Task: estimate the DFT-r2SCAN result for an O atom (bonded to 2 In and 1 Ga; 3.82 Å from the defect) at an O vacancy holding one H (charge -1; as H on metal; the missing O was bonded to 2 In and 2 Zn; nearest metals In at 1.5 Å, In at 2.1 Å, Zn at 2.5 Å, Zn at 2.6 Å and Ga at 3.9 Å) in amorphous InGaZnO4 of low density (5.24 g/cm³) (remark: such values missed their lab check; a learned potential made the glass; metals trap two of the electrons, and in HSE06 such forms are almost never as stable as charge +1).
Answer: quadrupole coupling C_Q of ¹⁷O 4.72 MHz and field-gradient asymmetry η 0.83